Simulation summary

amorphous SiO2 surface bearing 4.1 OH groups per nm², reaction [C2H2N3]* + Ru(tmm)(CO)3 → [C2H2N3]Ru(tmm)(CO)2* + CO (Ru(tmm)(CO)3 = tricarbonyl(trimethylenemethane)ruthenium) at a full inhibitor layer of 1,2,4-triazole (bound by triazole + OH* → C2H2N3* + H2O; 3.4 per nm²), less one molecule per cell,, 10 Pa gas pressure, 1.45 nm² cell by transition-state theory on r2SCAN+rVV10 (remark: not checked against measurements; from a constrained structure, not a true saddle; one patch of a glass that a learned potential made; the slab has a lower form; with estimated vibrations) → log10 of the site-normalized net reaction rate in s⁻¹ at 150 °C, with competing channels neglected -16.7, log10 of the site-normalized net reaction rate in s⁻¹ at 250 °C, with competing channels neglected -13.7, log10 of the site-normalized net reaction rate in s⁻¹ at 350 °C, with competing channels neglected -11.6